1. monoclinic ordered GeS0.5Se1.5 [#5]: PBE+D3 (remark: doubtful) hole mass (harmonic mean over directions) 0.539 m_e
2. rhombohedral O6Sb2Sn [#146], +1% uniaxial strain along [11-20]: DFT-LDA (remark: doubtful) hole mass (harmonic mean over directions) 2.276 m_e
3. ilmenite cadmium metatitanate: DFT (PBE) (remark: doubtful) hole mass (harmonic mean over directions) 1.666 m_e
4. HfZrSe4, sheet, +1.2% uniaxial strain in its plane, at right angles to a shortest lattice vector: GLLB-SC hole mass (harmonic mean over directions) 0.210 m_e
5. Cd2V2O7 [C2/m], -1.2% biaxial strain in the (001) plane: DFT (PBE) hole mass (harmonic mean over directions) 2.073 m_e, energy relative to the unstrained cell 1.212 meV/atom, mean in-plane stress, positive in tension -1.011 GPa
6. trigonal BN3Sc2 [#156]: DFT-LDA hole mass (harmonic mean over directions) 2.103 m_e
7. tetragonal Al2BiLaO6 [#132], at 12 GPa: DFT (PBEsol) hole mass (harmonic mean over directions) 0.755 m_e
8. rhombohedral ordered Na0.8Li0.2F [#166]: WC (remark: doubtful) hole mass (harmonic mean over directions) 8.368 m_e
9. Ce3HfO8 [P4/mmm]: LAK (remark: doubtful) hole mass (harmonic mean over directions) 1.538 m_e
10. triclinic GeO6SiSn [#1], -4.5% biaxial strain in the (001) plane: DFT (r2SCAN) (remark: doubtful) hole mass (harmonic mean over directions) 6.536 m_e
11. orthorhombic O4SeSn [#62]: r2SCAN+rVV10 hole mass (harmonic mean over directions) 1.357 m_e
12. Rb2AgPO4 [P21/m]: vdW-DF (remark: doubtful) hole mass (harmonic mean over directions) 2.274 m_e
13. monoclinic ordered Ge0.375Si0.625 [#8]: GFN1-xTB (tight binding) hole mass (harmonic mean over directions) 0.184 m_e
14. SnGeSi4 [Imm2]: DFT (PBE) hole mass (harmonic mean over directions) 0.157 m_e
15. trigonal Cd2HgS2Se [#156]: PBE+D3(BJ) (remark: doubtful: the gap is so narrow that the bands may be inverted) hole mass (harmonic mean over directions) 0.094 m_e
16. monoclinic ordered MoTe1.75S0.25 [#8]: DFT-LDA hole mass (harmonic mean over directions) 3.009 m_e
17. tetragonal HfO6Pb2Ti [#123]: mBJ hole mass (harmonic mean over directions) 0.579 m_e
18. BaSrTi2O6 [P4/mmm]: DFT (PBE) (remark: doubtful) hole mass (harmonic mean over directions) 1.169 m_e
19. rhombohedral AlO6Sc2Y [#146]: DFT (PBEsol) (remark: doubtful) hole mass (harmonic mean over directions) 2.268 m_e
20. GaAlS3 [Cc], -1.5% biaxial strain in the (001) plane: DFT (r2SCAN) hole mass (harmonic mean over directions) 1.356 m_e, energy relative to the unstrained cell 2.669 meV/atom, mean in-plane stress, positive in tension -1.236 GPa
21. orthorhombic LiO8Ta3 [#59]: DFT (PBEsol) hole mass (harmonic mean over directions) 2.253 m_e
22. trigonal AlBP2 [#156], +2% biaxial strain in the (0001) plane, other dimensions held: DFT (r2SCAN) hole mass (harmonic mean over directions) 0.415 m_e, energy relative to the unstrained cell 9.719 meV/atom, mean in-plane stress, positive in tension 4.768 GPa
23. cubic perovskite cesium triiodogermanate: TASK hole mass (harmonic mean over directions) 0.054 m_e
24. trigonal Cd2Mg6S5Se3 [#156], +3% biaxial strain in the (0001) plane: PBE+D3(BJ) hole mass (harmonic mean over directions) 0.467 m_e